First-principles data

formula	symmetry	case	method	remark	result
Ru14B9	P63/mmc	-	r²SCAN	-	magnetic moment per atom 0.00 μ_B/atom
Hf4BaN6	P2/m	(001) face	r²SCAN	may be polar	surface energy γ 1.89 J/m²
Pd4LaB	P6/mmm	-	r²SCAN	-	volume 16.6 Å³ per atom
Al2CuNiTa2	C2/m	-	r²SCAN	-	r.m.s. velocity on the Fermi surface 3.17 10⁵ m/s; plasma frequency ωp along a 3.39 eV; b-axis plasma energy ħω_p 3.44 eV; intraband plasma frequency for c-axis polarisation 3.66 eV